Within TASK on r2SCAN geometries, GaAs (F-43m) with Zr on 3.12% of the Ga sites (6.9×10²⁰ cm⁻³) (periodic array of neutral dopants, at the undoped r2SCAN lattice, no spin-orbit coupling) (remark: not checked against measurements) is found to have a mean position of the majority-spin Zr d resonance in the conduction band with respect to the valence band top of 2.61 eV, a minimum energy of the spin-majority Zr d level in the CB, measured from the valence band maximum of 2.30 eV, a top of the majority-spin Zr d level in the conduction band above the valence band edge of 2.78 eV, a filling of the majority-spin Zr d level in the conduction band of 0.0 % and a localisation on the Zr atom of the majority-spin Zr d band in the conduction band of 32 %.